DFT results

At the HISS level, an O vacancy holding one H in amorphous In-Ta oxide (In:Ta = 5:1) (mean over sites) (remark: a learned potential made the glass; not checked against measurements; in r2SCAN it would probably ionise first at some sites) shows a lowest barrier for a single H hop between metal atoms, charge state +1 of 1.26 eV and a min. single-hop energy barrier for hydroxyl formation from H bound to metal, charge state +1 of 1.38 eV.
According to hybrid DFT (HSE06), a beryllium dopant on an aluminum site in sapphire (Al2O3) (charge 0, spin 1/2, about C1 symmetry, nucleus: Al with 6 O at 1.82 to 1.97 Å, 1.87 Å from the atom with the most spin) (remark: the isotropic part lacks core polarization) has a ²⁷Al isotropic hyperfine coupling constant of -25.1 MHz and a ²⁷Al dipolar hyperfine coupling b (A∥ = a_iso + 2b) of 1.19 MHz.
At the DD-RSH-CAM level, an oxygen dopant on an arsenic site in Al4Sb3As in P-43m (alloy with an ordered atomic arrangement) (remark: a further charge may be stable; this method missed its lab check) shows a most positive stable charge of 1 e and a minimum stable charge state of -1 e.
At the HSE06 on r2SCAN geometries level, an O atom (neighbours Ga at 1.84 Å (which has 4 O), Ga at 1.95 Å (4 O), Ga at 2.09 Å (4 O); 1.99 Å from the defect) at an O vacancy (charge +2; the missing O was bonded to 3 Ga; nearest metals Ga at 1.7 Å, Ga at 2.4 Å, Ga at 2.7 Å, Ga at 2.9 Å and Ga at 3.2 Å) in amorphous Ga-Zn mixed oxide with a molar Ga-to-Zn ratio of 5:1 (remark: such values missed their lab check; a learned potential made the glass) shows an electric quadrupole coupling constant C_Q of the O-17 nucleus of 6.71 MHz and an asymmetry parameter of the nuclear quadrupole interaction of 0.55.
According to DD-PBE0 on HSE06 geometries, a complex of a scandium dopant on a hafnium site and a missing oxygen atom in HfZrO4 in Pc (polar orthorhombic phase, Hf and Zr in alternate (001) planes, charge 0, spin 1/2, on the O site with 2 Hf and 1 Zr at a mean 2.11 Å, about C1 symmetry, nucleus: O with 2 Hf at 2.02 to 2.20 Å and 1 Zr at 2.15 Å, 4.06 Å from the atom with the most spin) has a Fermi contact hyperfine coupling a_iso of ¹⁷O of -7.76 MHz, an anisotropic part b of the ¹⁷O hyperfine interaction (A∥ = a_iso + 2b) of -2.03 MHz, a ¹⁷O CQ of 1.64 MHz and a Voronoi spin population of the atom of 0.038 electrons.
At the LC-ωPBE-D3(BJ)/SMD//B3LYP-D4 level, attack by H2O2, with retention of its O–O bond, that ruptures the Si–O bond of a SiF3-OSi(OH)3 cluster representing SiO2 in aqueous medium (microsolvated by 3 extra waters, 1 mol/L etchant, associative route) (remark: this method missed its lab check) shows an effective activation Gibbs energy at 25 °C (maximum rise above the lowest preceding minimum, reactants included) of 59.0 kJ/mol and a log10 of the per-bond transition state theory rate in s⁻¹ at 25 °C in 1 M etchant of 2.5.
According to HSE06 on r2SCAN geometries, an In atom (with a share of the trapped electrons; neighbours O at 2.08, 2.18 and 2.32 Å; H at 2.19 Å; nearest metal In at 2.90 Å; 1.64 Å from the defect) at an O vacancy holding one H (charge -1; as H on metal; the missing O was bonded to 4 In; nearest metals In at 1.6 Å, In at 2.0 Å, In at 2.3 Å, In at 2.7 Å and In at 3.8 Å) in amorphous In-Ga-Zn-O (In:Ga:Zn = 4:1:1) (remark: such values missed their lab check, which had only other elements; a learned potential made the glass; it may ionize in a larger cell; metals trap two of the electrons, and in HSE06 such forms are almost never as stable as charge +1) has a ¹¹⁵In C_Q of -283 MHz and an asymmetry parameter of the nuclear quadrupole interaction of 0.60.
According to DFT (PBEsol), the band of the Pt-C stretch of CH bonded to two C and Pt (mixed with the skeletal bend at CH bonded to two C and Pt; one mode per cell) at the reacting site after the step Pt(MeCp)Me3 → C9H15Pt* + H* (Pt(MeCp)Me3 dissociates at a C-H bond of the ring's methyl) on Ru(0001) with a (2×2) O adlayer at quarter-monolayer coverage in hcp hollows (cell covering 1.0 square nanometres) (remark: the product may have lower forms) has a mean length of the bonds involved in the stretch of 2.299 Å.
At the ωB97M-V/SMD//B3LYP-D4 with 12 explicit outer waters level, the aqueous equilibrium [Hf(H3SiO4)(OH)5]²⁻ + H4SiO4 ⇌ [Hf(H3SiO4)2(OH)4]²⁻ + H2O (ligand, in any protonation state: silicate) (remark: not checked against measurements, and ωB97M-V/SMD's mean absolute error on binding constants is 2.5 log units) shows a log K at 25 °C of 5.3 and a ΔG°_rxn(25 °C) of -30.1 kJ/mol.
At the HISS level, substitutional Cl on the O site in amorphous Ga-Zn-O (Ga:Zn = 1:1) (on a threefold O site with Ga (1.85, 1.89 Å) and Zn (1.97 Å) neighbors in the defect-free host, Fermi energy at the conduction band edge, with respect to ½Cl2 and ½O2) (remark: a learned potential made the glass; not checked against measurements; one site in one model; includes a lasting rearrangement of the glass) shows an E_form, charge state -1 of 2.93 eV.
At the LC-ωPBE-D3(BJ)/SMD//B3LYP-D4 level, bond-breaking attack by aqueous H2O2, whose O–O bond stays intact, on the Ti–O bond of the Ti-silicate model cluster TiF3–OSi(OH)3 (3 additional explicit waters, etchant concentration 1 mol/L, via initial coordination of the entering group to the metal) (remark: this method missed its lab check; in ωB97M-V/SMD it lies below a neighboring minimum, so is no barrier from that side; includes the metal's uptake of water; the metal may hold too few waters; forms with a further bridge, which can be much lower, were left out) shows a Gibbs energy ΔG of transition state 2 (transfer of hydrogen) relative to the infinitely separated reactants at 25 °C of -3.9 kJ/mol, a relative Gibbs energy of the third transition state (hydrogen transfer, 25 °C, separated reactants = 0) of -10.0 kJ/mol and a G(TS4) − G(separated reactants) for H transfer at 25 °C of -13.4 kJ/mol.
According to r2SCAN+rVV10 on rev-vdW-DF2 geometries, an ordered monolayer of the amine C18H39N (R-NH2 → RNH2*, R = octadecyl) on clean Au(111) single-crystal surface (5.49 molecules/nm², 2 per cell) (remark: this kind of calculation missed its lab check; such changes were mostly too negative; without the herringbone reconstruction; not every molecule is bonded to the surface) has a work function change upon coating of -2.14 eV.
At the transition-state theory on HSE06-D3(BJ)//r2SCAN+rVV10 with a ωB97M-V cluster correction level, the reaction O-WF5* + AcOH → O-WF4(OAc)* + HF (co-reactant's ligand exchange; following O-H* + WF6 → O-WF5* + HF; the grafted W is bonded to one O of the surface) on α-cristobalite SiO2(101) with a single-silanol density of 4.9 nm⁻² (calculated in a cell of 1.63 square nanometers) (remark: r2SCAN+rVV10 missed its lab check on barriers; a lower path may exist) shows a decadic logarithm of the rate of passage over the barrier (s⁻¹ per empty site) starting from gas at 1 Torr and 100 °C of -4.0, a decadic logarithm of the rate of passage over the barrier (s⁻¹ per empty site) starting from gas at 1 Torr and 200 °C of -3.3, a decadic logarithm of the rate of passage over the barrier (s⁻¹ per empty site) starting from gas at 1 Torr and 300 °C of -2.9, a decadic logarithm of the rate of passage over the barrier (s⁻¹ per empty site) starting from gas at 1 Torr and 400 °C of -2.5, a common logarithm of the rate coefficient in s⁻¹ for reaction from the adsorbed state at T = 100 °C of -3.8 and a common logarithm of the rate coefficient in s⁻¹ for reaction from the adsorbed state at T = 200 °C of -0.6.
According to RPBE, Cl_1 on Al(110) (remark: the same calculation in r2SCAN+rVV10 missed its lab check on barriers) has an adatom migration barrier for hopping in the most favorable direction of 0.179 eV and an Ea for hopping along the second-fastest diffusion direction of 0.402 eV.
According to r2SCAN+rVV10//rev-vdW-DF2, the reaction Al(Me-amd)I* → AlI* + Me-amd* on Al/Cu-terminated η2-CuAl(001) (axes b < c < a) (Me-amd: N,N'-dimethylacetamidinate) (remark: this method puts whole depositions too far uphill) has a reaction energy with each species adsorbed separately of 0.50 eV.
At the TASK on r2SCAN geometries level, zinc-blende SiC (3C, F-43m) with 6.25% Be substitution on the Si sublattice (3.0×10²¹ dopants/cm³) (neutral dopants in a periodic supercell, lattice constants fixed at the undoped r2SCAN values, -43m site symmetry, without SOC) (remark: not checked against measurements; another form is close in energy, and other methods may prefer it; one dopant per cell can't show mixed charge states) shows a free-hole count per dopant of 2.